* orthorhombic Tl2LuF5 (Cmcm): r²SCAN density 7.89 g/cm³, energy above competing phases 36 meV/atom, cohesive energy 4.73 eV/atom
* cubic Ba2LuSbO6 (Fm-3m): r²SCAN density 7.57 g/cm³, cohesive energy 5.75 eV/atom
* NaMnF4 (P21/c): r²SCAN+U+rVV10 spin polarisation of a current along its best direction 0.0 %, largest altermagnetic splitting 0.00 eV, mean altermagnetic splitting 0.000 eV, lead of the best altermagnetic order over the best other -9.3 meV per magnetic atom
* tetragonal CdMn2S4 (I41/amd): r²SCAN+rVV10 formation energy -0.86 eV/atom
* orthorhombic BaInAlSe4 (Ama2): r²SCAN+rVV10 density 4.73 g/cm³, cohesive energy 4.15 eV/atom
* monoclinic lanthanum zinc titanate (P21/c): r²SCAN density 6.54 g/cm³, energy above competing phases -2 meV/atom, cohesive energy 6.38 eV/atom
* monoclinic RbBe3H7 (C2): r²SCAN magnetic moment 0.00 μB/atom
* infinite-layer SrFeO2, double counting: following, kelvin: 600: PBEsol+DMFT at 600 K, paramagnetic paramagnet's gap by DMFT 1.1 eV, paramagnet's largest lasting local moment along one axis by DMFT 3.8 μB, largest instantaneous local moment along one axis by DMFT 3.85 μB
* tetragonal LiMnFe2S4 (I-42m): r²SCAN volume 19.8 Å³/atom
* tetragonal Li2GdGaSe4 (I-42m): r²SCAN+rVV10 density 5.35 g/cm³, energy above competing phases 97 meV/atom, cohesive energy 4.06 eV/atom
* rhombohedral K2PbCr2O8 (R-3m): r²SCAN formation energy -1.99 eV/atom
* rhombohedral holmium oxyfluoride: r²SCAN density 8.62 g/cm³, energy above competing phases -27 meV/atom [experiment: HoOF (phase not stated): density 8.4 g/cm³]
* triclinic NbS2IBr (P-1): HSE calculated band gap 2.26 eV
* Ca2CrOsO6 (P21/c): r²SCAN+U density 6.23 g/cm³, energy above competing phases -39 meV/atom
* rhombohedral V2FeP3 (R-3c): r²SCAN formation energy -0.63 eV/atom
* KTlSe2 (I4/mcm): HSE calculated least direct gap 2.01 eV